Simulation summary

[DD-PBE0 on HSE06 geometries] MgO, palladium incorporated on the magnesium sublattice, charge +1, spin 1/2, about D4h symmetry, nucleus: Mg with 6 O at 2.07 to 2.15 Å, 3.01 Å from the atom with the most spin, mean of 8 alike (remark: the isotropic part lacks core polarization): ²⁵Mg Fermi contact term a_iso = 0.59 MHz, anisotropic ²⁵Mg hyperfine coupling constant b (A∥ = a + 2b) = -0.12 MHz